Eu10Ru6Ga3Al (R3) / PBE+U / mean atomic volume: 25.4 A^3/atom